First-principles data

Ag2InGaO4 (P-3m1) by MACE-MPA-0+D3(BJ) (machine-learned potential) -> elastic tensor component C44 17.04 GPa, Poisson's ratio from the Hill-averaged bulk and shear moduli 0.354
Cd2ZnS2Te (P3m1) by PET-OMAD-S (machine-learned potential) -> heat of formation -0.5 eV atom⁻¹
Mg2HfZrCu4 (P4/mmm) by PBEsol -> V/N 16 Å³/atom
TaW2Nb (Pm) by HSE06 -> V/N 17 Å³/atom